Simulation summary

Ta in place of Al at the 180° domain wall on (10-10) in wurtzite AlN, the zigzag inversion boundary IDB*, charge +2, one defect per 93 Å² of wall, wall moving held flat by HSE06 on r²SCAN+rVV10 geometries (remark: not checked against measurements; uncorrected for its images' field, which can attract the wall) => ΔE‡ of the domain-wall step through the defect, easier direction 2.566 eV, activation energy of the single wall step that crosses the defect, taken in the harder direction 2.747 eV, overall energy barrier for the domain wall to pass the defect, easier direction 3.198 eV, highest overall energy barrier for domain-wall motion past the defect in the harder direction 3.288 eV
Bi in place of Pb at the 180° domain wall on (100) in tetragonal PbTiO3, with a and b clamped to SrTiO3, charge +1, defect at (0, 0, 0) of the non-polar parent's cell, one defect per 65 Å² of wall, wall moving held flat by HSE06 on r²SCAN+rVV10 geometries (remark: not checked against measurements; uncorrected for its images' field, which can attract the wall; may not be converged with the cell's length) => ΔE‡ of the domain-wall step through the defect, easier direction 0.267 eV, activation energy of the single wall step that crosses the defect, taken in the harder direction 0.564 eV
Ge in place of Al at the 180° domain wall on (10-10) in wurtzite AlN, the zigzag inversion boundary IDB*, charge +1, one defect per 185 Å² of wall, wall moving held flat by HSE06 on r²SCAN+rVV10 geometries (remark: not checked against measurements; uncorrected for its images' field, which can attract the wall) => ΔE‡ of the domain-wall step through the defect, easier direction 5.967 eV, activation energy of the single wall step that crosses the defect, taken in the harder direction 6.101 eV, overall energy barrier for the domain wall to pass the defect, easier direction 6.081 eV, highest overall energy barrier for domain-wall motion past the defect in the harder direction 6.101 eV
N in place of O at the 180° domain wall on (110) in polar orthorhombic (Pca21) Hf0.5Zr0.5O2, with the tetragonal pattern reversed and the polar layers in register, cations ordered in planes that alternate along c, charge -1, defect at (0.25, 0.75, 0.25) of the non-polar parent's cell, 3-fold O site, one defect per 74 Å² of wall, wall moving with oxygen crossing the cation plane by HSE06 on r²SCAN+rVV10 geometries (remark: not checked against measurements; depends on the cell's width; uncorrected for its images' field, which can attract the wall) => ΔE‡ of the domain-wall step through the defect, easier direction 0.251 eV, activation energy of the single wall step that crosses the defect, taken in the harder direction 0.385 eV, overall energy barrier for the domain wall to pass the defect, easier direction 0.403 eV, highest overall energy barrier for domain-wall motion past the defect in the harder direction 0.404 eV
substitutional Si_Hf defect at the (010) 180° domain wall of Pca2_1 Hf₀.₅Zr₀.₅O₂, tetragonal pattern preserved, polar layers aligned, layered cation ordering alternating along c, charge state 0, defect at (0, 0, 0) in the nonpolar parent cell, one defect per 53 Å² of wall area, wall motion with O remaining inside its cation tetrahedron by r²SCAN+rVV10 (remark: not checked against measurements; the defect partly reverses its neighbours) => ΔE‡ of the domain-wall step through the defect, easier direction 0.051 eV, activation energy of the single wall step that crosses the defect, taken in the harder direction 0.494 eV, overall energy barrier for the domain wall to pass the defect, easier direction 1.128 eV, highest overall energy barrier for domain-wall motion past the defect in the harder direction 1.128 eV
yttrium on the hafnium sublattice at the 90-degree head-to-tail (011) domain wall in Pca21-phase HfO₂, b↔c twin (a,c,b), q = -1, defect at (0, 0, 0) of nonpolar parent cell, DW area 74 Å²/defect, O stays in its cation tetrahedron on DW motion by r²SCAN on r²SCAN+rVV10 geometries (remark: not checked against measurements; the periodic cell distorts the wall's potential step; uncorrected for its images' field, which can attract the wall) => ΔE‡ of the domain-wall step through the defect, easier direction 0.018 eV, activation energy of the single wall step that crosses the defect, taken in the harder direction 0.190 eV, overall energy barrier for the domain wall to pass the defect, easier direction 0.230 eV, highest overall energy barrier for domain-wall motion past the defect in the harder direction 0.259 eV
(La_Hf, V_O) defect pair at the 180° domain wall parallel to (010) in the polar orthorhombic Pca2₁ phase of Hf₀.₅Zr₀.₅O₂, wall propagation by O passage through the cation plane, tetragonal mode flipped with zero polar-layer shift (local Pbca stacking), (001)-layered cations, total defect charge +1, sites (0, 0, 0) and (0.25, -0.25, -0.25) of the nonpolar prototype cell, 3-fold O site, areal pair density 1/(53 Å²) by r²SCAN on r²SCAN+rVV10 geometries (remark: not checked against measurements; the defect partly reverses its neighbours; the defect changes its form as the wall passes; a layer can be half reversed, so the wall's places are only nominal; a lower path may be missing; a lower form on the path isn't counted; a well on the path isn't counted; an upper bound; uncorrected for its images' field, which can attract the wall) => ΔE‡ of the domain-wall step through the defect, easier direction 1.271 eV, activation energy of the single wall step that crosses the defect, taken in the harder direction 1.523 eV
hafnium on the zirconium sublattice at the 90-degree head-to-tail (011) domain wall in Pca21-phase Hf₀.₅Zr₀.₅O₂, a twin that exchanges b and c, by the operation (a,c,b), cations ordered in planes that alternate along a, charge 0, defect at (0.5, 0.5, 0) of the non-polar parent's cell, one defect per 75 Å² of wall, wall moving with oxygen staying in its cation tetrahedron by r²SCAN+rVV10 (remark: not checked against measurements) => ΔE‡ of the domain-wall step through the defect, easier direction 0.042 eV, activation energy of the single wall step that crosses the defect, taken in the harder direction 0.088 eV, overall energy barrier for the domain wall to pass the defect, easier direction 0.102 eV, highest overall energy barrier for domain-wall motion past the defect in the harder direction 0.104 eV, domain-wall motion barrier without the defect, for the same wall area 0.067 eV
substitutional Ce_Zr defect at the (010) 180° domain wall of Pca2_1 ZrO₂, same tetragonal distortion in both domains, no polar-layer offset, q = 0, defect at nonpolar parent coordinates (0, 0, 0), 54 Å² of DW per defect, DW motion without O leaving its cation tetrahedron by LDA on r²SCAN+rVV10 geometries (remark: not checked against measurements) => ΔE‡ of the domain-wall step through the defect, easier direction 0.129 eV, activation energy of the single wall step that crosses the defect, taken in the harder direction 0.260 eV, overall energy barrier for the domain wall to pass the defect, easier direction 0.497 eV, highest overall energy barrier for domain-wall motion past the defect in the harder direction 0.498 eV, domain-wall motion barrier without the defect, for the same wall area 0.174 eV
La in place of Hf at the 180° domain wall on (010) in polar orthorhombic (Pca21) HfO2, with the tetragonal pattern reversed and the polar layers in register, which is locally Pbca, charge -1, defect at (0, 0, 0) of the non-polar parent's cell, one defect per 53 Å² of wall, wall moving with oxygen crossing the cation plane by HSE06 on r²SCAN+rVV10 geometries (remark: not checked against measurements; uncorrected for its images' field, which can attract the wall) => ΔE‡ of the domain-wall step through the defect, easier direction 0.945 eV, activation energy of the single wall step that crosses the defect, taken in the harder direction 1.017 eV, overall energy barrier for the domain wall to pass the defect, easier direction 1.045 eV, highest overall energy barrier for domain-wall motion past the defect in the harder direction 1.123 eV
O-site vacancy at the (010)-plane 180° domain wall in Pca2₁ orthorhombic HfO₂, tetragonal mode in antiphase across the wall, in-register polar layers (Pbca-like), 0 charge state, defect position (0.25, 0.25, 0.25) in nonpolar parent cell units, O site of coordination number 4, one defect every 53 Å² of wall, wall motion via oxygen crossing the cation layer by r²SCAN+rVV10 (remark: not checked against measurements) => ΔE‡ of the domain-wall step through the defect, easier direction 0.867 eV, activation energy of the single wall step that crosses the defect, taken in the harder direction 0.868 eV, overall energy barrier for the domain wall to pass the defect, easier direction 0.868 eV, highest overall energy barrier for domain-wall motion past the defect in the harder direction 0.874 eV, domain-wall motion barrier without the defect, for the same wall area 0.826 eV
Co_Zn at the 180° (213̄0) domain wall in wurtzite ZnO, kinked IDB*, kink spacing 2½ cells, migrating by kink motion, charge state 0, one defect per 89 Å² of wall by r²SCAN on r²SCAN+rVV10 geometries (remark: not checked against measurements) => ΔE‡ of the domain-wall step through the defect, easier direction 0.539 eV, activation energy of the single wall step that crosses the defect, taken in the harder direction 0.540 eV, overall energy barrier for the domain wall to pass the defect, easier direction 0.539 eV, highest overall energy barrier for domain-wall motion past the defect in the harder direction 0.543 eV, domain-wall motion barrier without the defect, for the same wall area 0.486 eV
substitutional Gd_Zr defect at the (010) 180° domain wall of Pca2_1 ZrO₂, same tetragonal distortion in both domains, no polar-layer offset, q = -1, defect at nonpolar parent coordinates (0, 0, 0), 54 Å² of DW per defect, DW motion without O leaving its cation tetrahedron by HSE06 on r²SCAN+rVV10 geometries (remark: not checked against measurements; the wall slides freely from some places; uncorrected for its images' field, which can attract the wall) => ΔE‡ of the domain-wall step through the defect, easier direction 0.089 eV, activation energy of the single wall step that crosses the defect, taken in the harder direction 0.195 eV, overall energy barrier for the domain wall to pass the defect, easier direction 0.241 eV, highest overall energy barrier for domain-wall motion past the defect in the harder direction 0.314 eV
Sc_Al at the 180° (101̄0) domain wall in wurtzite AlN, IDB* in the zigzag orientation, -2% equibiaxial strain transverse to the polarization, 0 charge state, 92 Å² of boundary per defect, propagation restricted to a planar wall by r²SCAN on r²SCAN+rVV10 geometries (remark: not checked against measurements) => ΔE‡ of the domain-wall step through the defect, easier direction 3.867 eV, activation energy of the single wall step that crosses the defect, taken in the harder direction 3.919 eV, overall energy barrier for the domain wall to pass the defect, easier direction 3.929 eV, highest overall energy barrier for domain-wall motion past the defect in the harder direction 3.952 eV, domain-wall motion barrier without the defect, for the same wall area 3.798 eV
N in place of O at the 180° domain wall on (100) in polar orthorhombic (Pca21) HfO2, with the tetragonal pattern reversed and the polar layers in register, charge -1, defect at (0.25, 0.75, 0.25) of the non-polar parent's cell, 3-fold O site, one defect per 51 Å² of wall, wall moving with oxygen crossing the cation plane by HSE06 on r²SCAN+rVV10 geometries (remark: not checked against measurements; uncorrected for its images' field, which can attract the wall) => ΔE‡ of the domain-wall step through the defect, easier direction 0.055 eV, activation energy of the single wall step that crosses the defect, taken in the harder direction 0.265 eV, overall energy barrier for the domain wall to pass the defect, easier direction 0.209 eV, highest overall energy barrier for domain-wall motion past the defect in the harder direction 0.265 eV
Fe_Ti–V_O pair at a (100)-oriented 180° domain wall of tetragonal PbTiO₃, SrTiO₃-clamped a and b, pair at (0.5, 0.5, 0.5) and (0.5, 0.5, 0) of nonpolar parent cell, total charge +1, DW area 65 Å²/pair, moving DW kept flat by r²SCAN+rVV10 (remark: not checked against measurements; the defect partly reverses its neighbours; uncorrected for its images' field, which can attract the wall) => ΔE‡ of the domain-wall step through the defect, easier direction 0.188 eV, activation energy of the single wall step that crosses the defect, taken in the harder direction 0.190 eV, overall energy barrier for the domain wall to pass the defect, easier direction 0.493 eV, highest overall energy barrier for domain-wall motion past the defect in the harder direction 0.605 eV
N vacancy at the 180° domain wall on (101̄0) in wurtzite AlN, IDB* in the zigzag orientation, +2% equibiaxial strain transverse to the polarization, +1 charge state, 93 Å² of boundary per defect, propagation restricted to a planar wall by PBEsol on r²SCAN+rVV10 geometries (remark: not checked against measurements; uncorrected for its images' field, which can attract the wall) => ΔE‡ of the domain-wall step through the defect, easier direction 1.973 eV, activation energy of the single wall step that crosses the defect, taken in the harder direction 2.156 eV, overall energy barrier for the domain wall to pass the defect, easier direction 2.458 eV, highest overall energy barrier for domain-wall motion past the defect in the harder direction 2.475 eV
B_Al at the 180° (101̄0) domain wall in wurtzite AlN, zigzag IDB*, defect charge 0 e, 1 defect/185 Å² of domain wall, wall constrained to stay flat while moving by r²SCAN on r²SCAN+rVV10 geometries (remark: not checked against measurements) => ΔE‡ of the domain-wall step through the defect, easier direction 5.649 eV, activation energy of the single wall step that crosses the defect, taken in the harder direction 5.730 eV, overall energy barrier for the domain wall to pass the defect, easier direction 6.188 eV, highest overall energy barrier for domain-wall motion past the defect in the harder direction 6.188 eV, domain-wall motion barrier without the defect, for the same wall area 6.017 eV
(Al_Hf, V_O) defect pair at the 180° domain wall parallel to (010) in the polar orthorhombic Pca2₁ phase of Hf₀.₅Zr₀.₅O₂, wall propagation by O passage through the cation plane, tetragonal mode flipped with zero polar-layer shift (local Pbca stacking), (001)-layered cations, total defect charge +1, sites (0, 0, 0) and (-0.25, -0.25, 0.25) of the nonpolar prototype cell, 3-fold O site, areal pair density 1/(53 Å²) by r²SCAN+rVV10 (remark: not checked against measurements; uncorrected for its images' field, which can attract the wall) => ΔE‡ of the domain-wall step through the defect, easier direction 0.469 eV, activation energy of the single wall step that crosses the defect, taken in the harder direction 0.474 eV, overall energy barrier for the domain wall to pass the defect, easier direction 1.007 eV, highest overall energy barrier for domain-wall motion past the defect in the harder direction 1.042 eV
vanadium on the niobium sublattice at the 180-degree (112̄0) domain wall in R3c-phase LiNbO₃, wall of Y type, charge 0, defect at (0.5, 0.5, 0.5) in the non-polar parent phase's rhombohedral cell, coverage of one defect per 82 Å² of wall by LDA on r²SCAN+rVV10 geometries (remark: not checked against measurements) => ΔE‡ of the domain-wall step through the defect, easier direction 0.209 eV, activation energy of the single wall step that crosses the defect, taken in the harder direction 0.209 eV, overall energy barrier for the domain wall to pass the defect, easier direction 0.317 eV, highest overall energy barrier for domain-wall motion past the defect in the harder direction 0.319 eV, domain-wall motion barrier without the defect, for the same wall area 0.141 eV
La_Al at the 180° (101̄0) domain wall in wurtzite AlN, zigzag IDB*, defect charge 0 e, 1 defect/93 Å² of domain wall, wall constrained to stay flat while moving by PBEsol on r²SCAN+rVV10 geometries (remark: not checked against measurements) => ΔE‡ of the domain-wall step through the defect, easier direction 3.160 eV, activation energy of the single wall step that crosses the defect, taken in the harder direction 3.224 eV, overall energy barrier for the domain wall to pass the defect, easier direction 3.269 eV, highest overall energy barrier for domain-wall motion past the defect in the harder direction 3.309 eV, domain-wall motion barrier without the defect, for the same wall area 2.868 eV
Si_Al at the 180° (213̄0) domain wall in wurtzite AlN, IDB* wall with kinks 2½ cells apart that move as it steps, under +4% biaxial strain transverse to the polar axis, one defect of charge +1 per 83 Å² of wall by r²SCAN+rVV10 (remark: not checked against measurements; uncorrected for its images' field, which can attract the wall) => ΔE‡ of the domain-wall step through the defect, easier direction 1.231 eV, activation energy of the single wall step that crosses the defect, taken in the harder direction 1.233 eV, overall energy barrier for the domain wall to pass the defect, easier direction 1.284 eV, highest overall energy barrier for domain-wall motion past the defect in the harder direction 1.335 eV
substitutional W_Ti at the 180° domain boundary on (100) in tetragonal PbTiO₃, epitaxially strained to SrTiO₃ (a and b fixed), charge state q = +2, defect at fractional coordinates (0.5, 0.5, 0.5) of the non-polar parent cell, one defect per 65 Å² of wall, planar wall motion by PBEsol on r²SCAN+rVV10 geometries (remark: not checked against measurements; uncorrected for its images' field, which can attract the wall) => ΔE‡ of the domain-wall step through the defect, easier direction 0.371 eV, activation energy of the single wall step that crosses the defect, taken in the harder direction 0.372 eV, overall energy barrier for the domain wall to pass the defect, easier direction 0.371 eV, highest overall energy barrier for domain-wall motion past the defect in the harder direction 0.372 eV
(Sr_Hf, V_O) defect pair at the 180° domain wall parallel to (010) in the polar orthorhombic Pca2₁ phase of Hf₀.₅Zr₀.₅O₂, wall propagation by O passage through the cation plane, tetragonal mode flipped with zero polar-layer shift (local Pbca stacking), (001)-layered cations, total defect charge 0, sites (0, 0, 0) and (0.25, -0.25, 0.25) of the nonpolar prototype cell, 3-fold O site, areal pair density 1/(53 Å²) by r²SCAN+rVV10 (remark: not checked against measurements) => ΔE‡ of the domain-wall step through the defect, easier direction 0.793 eV, activation energy of the single wall step that crosses the defect, taken in the harder direction 0.993 eV, overall energy barrier for the domain wall to pass the defect, easier direction 0.872 eV, highest overall energy barrier for domain-wall motion past the defect in the harder direction 0.993 eV, domain-wall motion barrier without the defect, for the same wall area 0.743 eV